DFT-HSE06 run on SmSc(BO₃)₂ (R3̄, #148) (remark: 4f moments left out) finished: net magnetization = 0.00 μB/atom
r2SCAN+rVV10 run on Sb3AsS6 (Pmn21) finished: net magnetization = 0.00 μB/atom
DFT-r2SCAN run on Mn3Fe2Si3 (P63/mcm) finished: net magnetization = 1.61 μB/atom
DFT-r2SCAN run on M6C-type W₃Fe₃C finished: net magnetization = 1.09 μB/atom